an O vacancy near the interface of amorphous HfO2 on amorphous InGa3Zn2O8, 3.0 Å into the amorphous HfO2 from interface 2, at a site bonded to 3 Hf | HSE06 (remark: one site in one model; one charge is only metastable; this method missed its lab check) | (+1/0) charge transition level above the VBM of amorphous InGa3Zn2O8 3.75 eV | (+1/0) charge transition level below the CBM of amorphous InGa3Zn2O8 -0.89 eV | (+1/0) charge transition level above the VBM of amorphous HfO2 3.66 eV | (+1/0) charge transition level below the CBM of amorphous HfO2 1.89 eV